DFT results

We ran GGA-PBEsol on Sc5SnBi4 (I4/m) and found that its mean atomic volume is 25.9 Å^3/atom.